Calculated properties

Compound; Method; Remark; Adatom–Co bond length (shortest) at the lowest-barrier diffusion transition state [Å]; hTS of the easiest hop (zero at the clean surface's outermost atom) [Å]; Bader partial charge at the lowest-barrier hop's transition state [e]; Magnitude of the adatom's Hirshfeld magnetic moment (spin only) at the easiest hop's transition state [Bohr magnetons]
single adsorbed Co atom on Co(0001) surface-alloyed with Al to 25% of the top layer; RPBE; the added element's arrangement is assumed; 2.16; 1.51; -0.27; 1.98